DFT results

compound & symmetry & theory & energy above competing phases [meV/atom] \\
\hline
AuGe7V16O48 & P1 & r²SCAN+U & 82 \\